First-principles data

We ran r²SCAN+rVV10 on CsTa(PO4)2 (space group P21/m) and found that its heat of formation is -2.69 eV atom⁻¹.
We ran r²SCAN+rVV10 on LiLaBiSb (space group I4/mmm) and found that its volume per atom is 27.4 Å³ per atom.
When Sc2B (space group R-3m) is calculated with r2SCAN meta-GGA (remark: the magnetic order is undecided), the total magnetic moment per atom is 0.18 μ_B/atom.
When β-brass (CuZn) (element: Zn) is calculated with PBEsol, harmonic, the PBEsol frequency of the lowest zone-center optical mode (imaginary given as negative) is 210 cm^-1, the ω$_{max}$(Γ) (PBEsol, no NAC) is 210 cm^-1, the min ω$_{ph}$(q) over cell-doubling q (PBEsol, < 0 if imaginary) is 24 cm^-1, the PBEsol frequency of the most unstable phonon mode (negative, or 0 if no mode is unstable) is 0 cm^-1, the maximum lattice vibrational frequency at the PBEsol level is 236 cm^-1 and the PBEsol mean phonon frequency ⟨ω⟩ is 149 cm^-1.